a mean-field microkinetic model on RPBE//rev-vdW-DF2 (worse than guessing on published processes) gives thermal atomic layer deposition of Ni₂Al₃ on the Al-terminated Ni₂Al₃(101̄1) surface from NiCp(NO) followed by Al(C₂H₅)₃ (doses: 10 Pa for 2 s then 100 Pa for 10 s, with 5 s purges) (remark: this model missed its lab check; growth from the precursor alone may be false; the model has no sink for the precursor's carbon, so any that stays limits growth; no growth of Ni2Al3, with solid AlN favoured; that may be false, as this functional puts deposition too far uphill) a net Al deposition per ALD cycle at 100 °C of 0.00 atoms/nm² and a net Ni deposition per ALD cycle at 100 °C of 0.00 atoms/nm². a mean-field microkinetic model on optB88-vdW//rev-vdW-DF2 (worse than guessing on published processes) predicts that thermal ALD of NiAl on Al/Ni-terminated NiAl(110) from Ni(dmap)2, then Al(CH3)3 (doses: 10 Pa for 2 s then 100 Pa for 10 s, with 5 s purges, dmap: 1-dimethylamino-2-propoxide) (remark: this model missed its lab check; growth from the precursor alone may be false; the model has no sink for the precursor's carbon, so any that stays limits growth; unlimited, CVD-like growth from an endless supply of gas, off the film's composition, with solid C favoured; not yet steady) has a net Al deposition per ALD cycle at 200 °C of 0.026 atoms/nm² and a net Ni deposition per ALD cycle at 200 °C of 5.1 atoms/nm². a mean-field microkinetic model on rev-vdW-DF2 (worse than guessing on published processes) gives thermal ALD of CuAl on Al/Cu-terminated η2-CuAl(001) (axes b < c < a) from [Cu(Me-amd)]2, then Al(CH3)3, then H2 (doses: 10 Pa for 2 s then 100 Pa for 10 s then 100 Pa for 10 s, with 5 s purges, Me-amd: N,N'-dimethylacetamidinate) (remark: this model missed its lab check; growth from the precursor alone may be false; the precursor already loosens a ligand as it lands; the model has no sink for the precursor's carbon, so any that stays limits growth; saturation is unsure, as dense layers rebuild the surface; no growth of CuAl, with solid C favoured; that may be false, as this functional puts deposition too far uphill) a net Al deposition per ALD cycle at 100 °C of 0.00 atoms/nm² and a net Cu deposition per ALD cycle at 100 °C of 0.0060 atoms/nm². a mean-field microkinetic model on optB88-vdW//rev-vdW-DF2 (worse than guessing on published processes) gives thermal ALD of ZrAl3 on Al-terminated D023-ZrAl3(110) from ZrCpCl3, then Al(CH3)2Cl, then H2 (doses: 10 Pa for 2 s then 100 Pa for 10 s then 100 Pa for 10 s, with 5 s purges) (remark: this model missed its lab check; the model has no sink for the precursor's carbon, so any that stays limits growth; etching, with solid ZrC favoured; that may be false, as this functional puts deposition too far uphill; etching may be this functional's error) a net Al deposition per ALD cycle at 300 °C of -1.2 atoms/nm², a net Zr deposition per ALD cycle at 300 °C of -0.40 atoms/nm², a net Al deposition per ALD cycle at 400 °C of -2.6 atoms/nm² and a net Zr deposition per ALD cycle at 400 °C of -0.87 atoms/nm².